Computed values

compound  space group  functional  remark  bulk/shear modulus ratio  longitudinal speed of sound [km/s]  transverse sound velocity [km/s]  Debye sound velocity v_D [km/s]  Debye temperature [K]  minimum lattice thermal conductivity [W/(m K)]
orthorhombic AuBaMg2  Cmcm, #63  r²SCAN  metallic, and in good metals electrons carry most of the heat  1.78  3.16  1.79  1.99  194  0.40
hexagonal AsNaPb  P6_3mc, #186  r2SCAN+rVV10  -  1.84  2.72  1.53  1.70  167  0.35